Calculated properties

1. B4C (space group Cm), iron interstitial, dopant-favourable growth limit, μ_Fe − μ_Fe(elemental) = -0.38 eV: r²SCAN with HSE06 band edges (remark: a lower state may be missing; the defect may not keep this charge in a larger cell; an unsure finite-size correction; not checked against measurements) defect formation energy ΔHD,q (q = +3, EF = EV) 2.49 eV
2. α-quartz O2Si (space group P3221), niobium replacing silicon, under the most favourable growth conditions for the dopant, Δμ_Nb = -0.73 eV and Δμ_Si = -1.41 eV relative to the elemental phases: r²SCAN with HSE06 band edges (remark: not converged with the cell's size; not checked against measurements) defect formation energy ΔHD,q (q = +1, EF = EV) -2.84 eV, defect formation energy ΔHD,q (q = 0, EF = EV) 2.01 eV, defect formation energy ΔHD,q (q = -1, EF = EV) 8.80 eV, defect formation energy ΔHD,q (q = -2, EF = EV) 15.68 eV, midgap formation energy 1.05 eV
3. 3C-CSi (space group F-43m), hydrogen interstitial, dopant-favourable growth limit, μ_H − μ_H(elemental) = -0.71 eV: r²SCAN with HSE06 band edges (remark: not checked against measurements) defect formation energy ΔHD,q (q = +1, EF = EV) 1.28 eV, defect formation energy ΔHD,q (q = -1, EF = EV) 4.87 eV, midgap formation energy 2.39 eV
4. C (space group Fd-3m), phosphorus interstitial, dopant-favourable growth limit, μ_P − μ_P(elemental) = 0 eV: r²SCAN with HSE06 band edges (remark: a lower state may be missing; not checked against measurements) defect formation energy ΔHD,q (q = +1, EF = EV) 13.43 eV, defect formation energy ΔHD,q (q = 0, EF = EV) 15.04 eV, defect formation energy ΔHD,q (q = -1, EF = EV) 19.24 eV, midgap formation energy 15.04 eV
5. BN (space group F-43m), phosphorus interstitial, Δμi = 0 for all elements, relative to the elemental phases: hybrid DFT (HSE06) (remark: a lower state may be missing; not checked against measurements) defect formation energy ΔHD,q (q = -1, EF = EV) 21.61 eV
6. rutile O2Ti (space group P42/mnm), lithium interstitial, dopant-favourable growth limit, μ_Li − μ_Li(elemental) = -1.84 eV: r²SCAN with HSE06 band edges + a polaron self-interaction correction (remark: a lower state may be missing; not checked against measurements) defect formation energy ΔHD,q (q = 0, EF = EV) 0.82 eV
7. TeZn (space group F-43m), antimony replacing zinc, under the most favourable growth conditions for the dopant, Δμ_Sb = 0 eV and Δμ_Zn = -0.85 eV relative to the elemental phases: r²SCAN+rVV10 with HSE06 band edges (remark: the defect may not keep this charge in a larger cell; an unsure finite-size correction; not checked against measurements) defect formation energy ΔHD,q (q = +3, EF = EV) 1.08 eV
8. Si2ON2 (space group Cmc21), Ge on Si's site, in the growth that favours it most, with chemical potentials relative to the elements of 0 eV for Ge and -1.69 eV for Si: r²SCAN with HSE06 band edges (remark: not checked against measurements) defect formation energy ΔHD,q (q = 0, EF = EV) 1.35 eV, defect formation energy ΔHD,q (q = -1, EF = EV) 7.17 eV, defect formation energy ΔHD,q (q = -2, EF = EV) 11.91 eV, midgap formation energy 1.35 eV
9. diamond cubic Si (space group Fd-3m), Cl on Si's site, in the growth that favours it most, with chemical potentials relative to the elements of -1.8 eV for Cl and 0 eV for Si: r²SCAN with HSE06 band edges (remark: not converged with the cell's size; not checked against measurements) defect formation energy ΔHD,q (q = -1, EF = EV) 5.85 eV
10. YAG (Al5O12Y3) (space group Ia-3d), arsenic interstitial, dopant-favourable growth limit, μ_As − μ_As(elemental) = 0 eV: r²SCAN with HSE06 band edges (remark: a lower state may be missing; not converged with the cell's size; not checked against measurements) defect formation energy ΔHD,q (q = 0, EF = EV) 9.43 eV
11. zircon-type HfO4Si, phosphorus replacing hafnium, under the most favourable growth conditions for the dopant, Δμ_P = 0 eV and Δμ_Hf = -4.76 eV relative to the elemental phases: r²SCAN with HSE06 band edges (remark: not checked against measurements) defect formation energy ΔHD,q (q = +1, EF = EV) 3.60 eV, defect formation energy ΔHD,q (q = 0, EF = EV) 6.36 eV, defect formation energy ΔHD,q (q = -1, EF = EV) 8.96 eV, defect formation energy ΔHD,q (q = -2, EF = EV) 15.03 eV, defect formation energy ΔHD,q (q = -3, EF = EV) 21.38 eV, midgap formation energy 5.34 eV
12. ordered Ga0.125Al0.875N (space group Cm), boron interstitial, chemically ordered alloy, elemental reservoirs (Δμi = 0 for all species): hybrid DFT (HSE06) (remark: a lower state may be missing; not checked against measurements) defect formation energy ΔHD,q (q = -1, EF = EV) 10.06 eV
13. β-Ga2O3, chlorine replacing oxygen, Wyckoff position 4i, 3-fold coordinated by Ga at 1.91 Å on average, chemical potentials chosen to minimize the formation energy, μ_Cl = -1.74 eV and μ_O = -3.37 eV referenced to the elements: r²SCAN with HSE06 band edges + a hydrogenic model with r²SCAN's band mass (remark: not converged with the cell's size; not checked against measurements) defect formation energy ΔHD,q (q = 0, EF = EV) 2.18 eV
14. argutite (GeO2), boron replacing oxygen, Δμi = 0 for all elements, relative to the elemental phases: hybrid DFT (HSE06) (remark: not checked against measurements) defect formation energy ΔHD,q (q = +3, EF = EV) -2.37 eV, defect formation energy ΔHD,q (q = +2, EF = EV) 0.51 eV, defect formation energy ΔHD,q (q = +1, EF = EV) 3.39 eV, defect formation energy ΔHD,q (q = -1, EF = EV) 10.13 eV
15. tetragonal O3PbTi (space group P4mm), ruthenium replacing titanium, under the most favourable growth conditions for the dopant, Δμ_Ru = 0 eV and Δμ_Ti = -6.58 eV relative to the elemental phases: r²SCAN with HSE06 band edges (remark: not checked against measurements) defect formation energy ΔHD,q (q = +2, EF = EV) -0.54 eV, defect formation energy ΔHD,q (q = +1, EF = EV) -0.48 eV, defect formation energy ΔHD,q (q = 0, EF = EV) 0.85 eV, defect formation energy ΔHD,q (q = -1, EF = EV) 2.82 eV, defect formation energy ΔHD,q (q = -2, EF = EV) 5.01 eV, defect formation energy ΔHD,q (q = -3, EF = EV) 9.01 eV
16. cubic BAs (space group F-43m), P on B's site, in the growth that favours it most, with chemical potentials relative to the elements of -0.82 eV for P and -0.24 eV for B: r²SCAN with HSE06 band edges (remark: the defect may not keep this charge in a larger cell; not checked against measurements) defect formation energy ΔHD,q (q = -1, EF = EV) 6.80 eV
17. ordered In0.125Al0.875N (space group Cm), silicon replacing nitrogen, ordered alloy, 2a site coordinated by 4 Al at an average distance of 1.94 Å, Δμ_Si = -2.71 eV and Δμ_N = -0.2 eV relative to the elemental phases: r²SCAN with HSE06 band edges (remark: not checked against measurements) defect formation energy ΔHD,q (q = +2, EF = EV) 6.66 eV, defect formation energy ΔHD,q (q = +1, EF = EV) 7.91 eV, defect formation energy ΔHD,q (q = 0, EF = EV) 9.98 eV, defect formation energy ΔHD,q (q = -1, EF = EV) 12.76 eV, midgap formation energy 9.98 eV
18. HfO2 (space group Pca21), titanium interstitial, Δμi = 0 for all elements, relative to the elemental phases: hybrid DFT (HSE06) (remark: a lower state may be missing; a hybrid suits this metal reservoir poorly; not checked against measurements) defect formation energy ΔHD,q (q = 0, EF = EV) 4.60 eV, defect formation energy ΔHD,q (q = -2, EF = EV) 15.69 eV
19. alpha-Sb2Te3, sulfur replacing tellurium, at the 6c position, 3 × Sb at ⟨d⟩ = 3.00 Å, under the growth limit most favourable to the dopant (Δμ_S = -0.53 eV, Δμ_Te = -0.22 eV, zero = pure element): r²SCAN+rVV10 with HSE06 band edges (remark: an unsure finite-size correction; not checked against measurements) defect formation energy ΔHD,q (q = 0, EF = EV) 0.36 eV, midgap formation energy 0.36 eV
20. B-O5Ta2, lanthanum replacing tantalum, under the most favourable growth conditions for the dopant, Δμ_La = -9.36 eV and Δμ_Ta = -8.07 eV relative to the elemental phases: r²SCAN with HSE06 band edges (remark: not converged with the cell's size; not checked against measurements) defect formation energy ΔHD,q (q = +4, EF = EV) 1.63 eV, defect formation energy ΔHD,q (q = +3, EF = EV) 2.96 eV, defect formation energy ΔHD,q (q = +2, EF = EV) 2.85 eV, defect formation energy ΔHD,q (q = +1, EF = EV) 4.26 eV, defect formation energy ΔHD,q (q = 0, EF = EV) 5.14 eV, defect formation energy ΔHD,q (q = -1, EF = EV) 7.07 eV
21. beta-MoSi2 (space group P6222), interstitial C, in the growth that favours it most, with chemical potentials relative to the elements of -0.1 eV for C: r²SCAN with HSE06 band edges (remark: an unsure finite-size correction; a lower state may be missing; not checked against measurements) defect formation energy ΔHD,q (q = 0, EF = EV) 5.08 eV, defect formation energy ΔHD,q (q = -2, EF = EV) 5.53 eV, midgap formation energy 4.99 eV
22. alpha-Al2O3 (space group R-3c), boron replacing aluminum, Δμi = 0 for all elements, relative to the elemental phases: hybrid DFT (HSE06) (remark: not checked against measurements) defect formation energy ΔHD,q (q = -2, EF = EV) 17.49 eV
23. zinc-blende AlSb, carbon replacing aluminum, under the most favourable growth conditions for the dopant, Δμ_C = 0 eV and Δμ_Al = -0.48 eV relative to the elemental phases: r²SCAN+rVV10 with HSE06 band edges (remark: not checked against measurements) defect formation energy ΔHD,q (q = +1, EF = EV) 3.63 eV, defect formation energy ΔHD,q (q = 0, EF = EV) 4.32 eV, defect formation energy ΔHD,q (q = -1, EF = EV) 5.43 eV, defect formation energy ΔHD,q (q = -2, EF = EV) 7.49 eV, defect formation energy ΔHD,q (q = -3, EF = EV) 9.46 eV, midgap formation energy 4.32 eV
24. α-AlF3, oxygen interstitial, dopant-favourable growth limit, μ_O − μ_O(elemental) = -1.1 eV: r²SCAN with HSE06 band edges (remark: a lower state may be missing; the guest may have taken a host atom's site; not checked against measurements) defect formation energy ΔHD,q (q = -2, EF = EV) 17.02 eV
25. cubic In2O3, strontium replacing indium, at the 8a Wyckoff position, CN = 6 (O), d_avg = 2.18 Å, growth conditions most favourable for incorporation, Δμ(Sr) = -5.3 eV, Δμ(In) = -2.98 eV, zero = pure element: r²SCAN with HSE06 band edges + a polaron self-interaction correction (remark: not checked against measurements) defect formation energy ΔHD,q (q = 0, EF = EV) 2.70 eV
26. ordered Hf0.5Zr0.5O2 (space group P21), titanium interstitial, atomically ordered alloy, growth limit most favourable to defect formation, titanium chemical potential of -0.28 eV measured from the element: r²SCAN with HSE06 band edges (remark: a lower state may be missing; not checked against measurements) defect formation energy ΔHD,q (q = +3, EF = EV) -7.55 eV, defect formation energy ΔHD,q (q = +2, EF = EV) -4.26 eV, defect formation energy ΔHD,q (q = +1, EF = EV) -0.15 eV, defect formation energy ΔHD,q (q = 0, EF = EV) 4.14 eV
27. zinc-blende SeZn, iron interstitial, dopant-favourable growth limit, μ_Fe − μ_Fe(elemental) = 0 eV: r²SCAN with HSE06 band edges (remark: a lower state may be missing; an unsure finite-size correction; not checked against measurements) defect formation energy ΔHD,q (q = +3, EF = EV) 0.10 eV
28. ferroelectric LiNbO3 (space group R3c), Ga on Nb's site, in the growth that favours it most, with chemical potentials relative to the elements of -3.7 eV for Ga and -7.72 eV for Nb: r²SCAN with HSE06 band edges (remark: not checked against measurements) defect formation energy ΔHD,q (q = +4, EF = EV) -1.02 eV, defect formation energy ΔHD,q (q = +3, EF = EV) -0.58 eV, defect formation energy ΔHD,q (q = +2, EF = EV) 0.63 eV, defect formation energy ΔHD,q (q = +1, EF = EV) 2.24 eV, defect formation energy ΔHD,q (q = 0, EF = EV) 4.09 eV, defect formation energy ΔHD,q (q = -1, EF = EV) 5.30 eV
29. zinc-blende AlP (space group F-43m), Sb on P's site, in the growth that favours it most, with chemical potentials relative to the elements of 0 eV for Sb and -0.95 eV for P: r²SCAN with HSE06 band edges (remark: not checked against measurements) defect formation energy ΔHD,q (q = 0, EF = EV) 0.65 eV, midgap formation energy 0.65 eV
30. InSb-I, phosphorus replacing antimony, under the most favourable growth conditions for the dopant, Δμ_P = -0.7 eV and Δμ_Sb = -0.41 eV relative to the elemental phases: r²SCAN+rVV10 with HSE06 band edges (remark: an unsure finite-size correction; the defect may not keep this charge in a larger cell; not checked against measurements) defect formation energy ΔHD,q (q = -1, EF = EV) 1.63 eV
31. zinc-blende Ge0.5Si0.5, boron replacing germanium, under the most favourable growth conditions for the dopant, Δμ_B = -0.06 eV and Δμ_Ge = 0 eV relative to the elemental phases: r²SCAN with HSE06 band edges (remark: not checked against measurements) defect formation energy ΔHD,q (q = -1, EF = EV) 1.07 eV, midgap formation energy 0.52 eV
32. cubic O3Y2 (space group Ia-3), niobium replacing yttrium, at the 8a Wyckoff position, CN = 6 (O), d_avg = 2.28 Å, growth conditions most favourable for incorporation, Δμ(Nb) = 0 eV, Δμ(Y) = -2.95 eV, zero = pure element: r²SCAN with HSE06 band edges (remark: not checked against measurements) defect formation energy ΔHD,q (q = +2, EF = EV) -6.71 eV, defect formation energy ΔHD,q (q = +1, EF = EV) -3.01 eV, defect formation energy ΔHD,q (q = 0, EF = EV) 1.51 eV, defect formation energy ΔHD,q (q = -1, EF = EV) 6.53 eV, midgap formation energy -1.05 eV